Calculated properties

Q: What does r2SCAN+U give for α-cobalt sulphate?
A: The K0 is 82 GPa.

Task: estimate the r2SCAN result for gamma-molybdenum monocarbide (P-6m2, #187).
Answer: modulus of elasticity in shear 254 GPa and modulus of elasticity in tension 618 GPa

Q: What does r2SCANh give for BaW2O6 (C2/m)?
A: The computed E_gap is 2.33 eV.

Q: What does r2SCAN give for the (001) surface of Hf4MoIr3 (I4/mmm)?
A: The work function Φ is 4.00 eV.

Task: estimate the r2SCAN result for the (210) surface of HfZr5Si4 (P4/m).
Answer: specific surface energy 2.28 J/m2

Task: estimate the Meep, on r2SCAN result for CoZn2 (I4_1/amd, #141).
Answer: ER of the wire-grid polarizer (WGP) at 248 nm 27.7 dB and wire-grid polarizer transmittance at 248 nm 52 %

Task: estimate the r2SCAN+rVV10 result for In4Sb2S9 (P-3c1, #165).
Answer: magnetization M 0.00 μ_B/atom

Task: estimate the r2SCAN+U+rVV10 result for 3R-CuRhO2.
Answer: modulus of elasticity in shear 45 GPa and modulus of elasticity in tension 124 GPa

Task: estimate the r2SCAN+rVV10 result for a HgIn6Te4(11-2) slab (P-1, #2).
Answer: specific surface energy 0.37 J/m2

Task: estimate the HSE06 result for FeV(PO4)2F2 (P-1, #2) (remark: without scattering by spins).
Answer: lattice thermal conductivity κa at 300 K (Boltzmann transport, HSE06 hybrid functional) 5.41 W/m-K, b-axis lattice thermal conductivity at 300 K (HSE06, phonon BTE) 3.85 W/m-K, c-axis lattice thermal conductivity at 300 K from the Boltzmann transport equation with HSE06 4.98 W/m-K, HSE06-BTE average κ_lat at 300 K with no isotope scattering 4.35 W/m-K and κL along the highest-κL direction (BTE, HSE06, 300 K) 6.59 W/m-K

Task: estimate the r2SCAN result for an antiperovskite Ce3AlN(100) slab.
Answer: specific surface energy 0.96 J/m2

Measurements on CaF2 (Fm-3m) find a bulk modulus of 86 GPa (from single-crystal elastic constants).
Q: What does r2SCAN give for fluorite calcium difluoride?
A: The K0 is 90 GPa.

Q: What does r2SCAN+rVV10, with independent particles give for In2GaSn (P4/mmm)?
A: The film k at 193 nm is 1.95 and the 193 nm refractive index (RI) of the film is 0.15.

Q: What does r2SCAN+rVV10 give for MnIrO4 (Cmmm, #65)?
A: The mass density is 8.63 g/cm3, the signed distance to the hull of all other phases (positive above) is 38 meV atom⁻¹, the cohesive energy of the solid is 5.24 eV/atom and the total density of states (TDOS) at EF is 0.27 per eV per atom.

Q: What does r2SCAN+rVV10 give for ZnIn2SnO6 (R3, #146)?
A: The mass density is 7.08 g/cm3, the signed distance to the hull of all other phases (positive above) is 33 meV atom⁻¹ and the cohesive energy of the solid is 4.56 eV/atom.

Q: What does r2SCAN give for scandium disilicide (Cmcm, #63)?
A: The modulus of elasticity in shear is 74 GPa and the modulus of elasticity in tension is 176 GPa.